First-principles data

| Compound | Symmetry | System | Method | Remark | Result |
|---|---|---|---|---|---|
| RhCuAl | F-43m | at the lattice parameters of AgCuAl | GGA-PBEsol | - | electronic density of states near the Fermi level (within about 0.2 eV) 0.528 states/eV per atom; mean carrier speed at the Fermi energy 5.152 10⁵ m/s; Drude ħω_p (rms average over x, y and z) 4.976 eV; product of resistivity and electron mean free path, averaged over directions 11.85 10⁻¹⁶ Ω m² |
| NaSn | P4/mmm | - | DFT-LDA | doubtful: the k-mesh, or the interpolation on it, may be too coarse | electronic density of states near the Fermi level (within about 0.2 eV) 0.429 states/eV per atom |
| L11 PtCu | - | biaxially strained by +3% in the (0001) plane, cell otherwise fixed | GGA-PBEsol | doubtful | electronic density of states near the Fermi level (within about 0.2 eV) 0.485 states/eV per atom |
| D022 TiAl3 | - | - | WC | - | electronic density of states near the Fermi level (within about 0.2 eV) 0.432 states/eV per atom; mean carrier speed at the Fermi energy 4.631 10⁵ m/s |
| Ti | P6/mmm | under 12 GPa | GGA-PBE | doubtful: the average over energy may be far from the value at the Fermi level itself, and can even change the other way | electronic density of states near the Fermi level (within about 0.2 eV) 0.909 states/eV per atom |
| Ti2Li | I4/mmm | - | DFT-LDA | - | electronic density of states near the Fermi level (within about 0.2 eV) 0.841 states/eV per atom; mean carrier speed at the Fermi energy 2.832 10⁵ m/s |
| RbO2 | I4/mmm | - | DFT-LDA | - | electronic density of states near the Fermi level (within about 0.2 eV) 1.681 states/eV per atom; mean carrier speed at the Fermi energy 1.249 10⁵ m/s; C11 49.74 GPa; C12 43.39 GPa; C13 5.04 GPa; C33 122.9 GPa |
| GaAlSb2 | C222 | - | PBE+rVV10L | - | electronic density of states near the Fermi level (within about 0.2 eV) 0.378 states/eV per atom; mean carrier speed at the Fermi energy 10.18 10⁵ m/s |